Calculated properties

When the gas-phase oxidative addition RhCp + HBr → RhHCpBr is calculated with collision theory for hard spheres 5 Å across (remark: not checked against measurements; no saddle was found, and the real rate may be far lower; needs a change of spin, so may be far slower; may be far slower at low pressure), the upper-bound log10 k_inf (singlet pathway, T = 100 °C, k_inf in cm3 molecule-1 s-1) is -9.5, the upper-bound log10 k_inf (singlet pathway, T = 200 °C, k_inf in cm3 molecule-1 s-1) is -9.5, the upper-bound log10 k_inf (singlet pathway, T = 300 °C, k_inf in cm3 molecule-1 s-1) is -9.4 and the upper-bound log10 k_inf (singlet pathway, T = 400 °C, k_inf in cm3 molecule-1 s-1) is -9.4.

When the gas-phase abstraction Ti(N(CH3)2)2Cl2 + SiCl3 → Ti(N(CH3)2)2Cl + SiCl4 is calculated with ωB97M-V//ωB97X-D3(BJ) (remark: this method missed its lab check on transition metals' reaction enthalpies), the enthalpy change from reactants to products at 298 K is -43.2 kJ/mol, the ΔG_rxn (100 °C, 1 bar) is -38.2 kJ/mol, the ΔG_rxn (200 °C, 1 bar) is -36.7 kJ/mol, the ΔG_rxn (300 °C, 1 bar) is -35.2 kJ/mol and the ΔG_rxn (400 °C, 1 bar) is -33.6 kJ/mol.

We ran DFT (r2SCAN) on the point defect Ar_i in β-molybdenum disilicide (remark: this charge state isn't settled) and found that its nearest-neighbor Ar-Mo distance (charge state +2) is 2.22 Å, its nearest-neighbor Ar-Si distance (charge state 0) is 2.25 Å and its nearest-neighbor Ar-Si distance (charge state -2) is 2.32 Å.

When diffusion of interstitial carbon in palladium silicide (Pd2Si) (P-62m, hexagonal) is calculated with RPBE on rescaled r2SCAN geometries (remark: not checked against measurements; one hop wasn't confirmed by a DFT saddle, so a barrier may be higher), the activation energy for migration along [001] neglecting zero-point energy is 1.18 eV and the diffusion barrier along [001] with r2SCAN zero-point correction is 1.19 eV.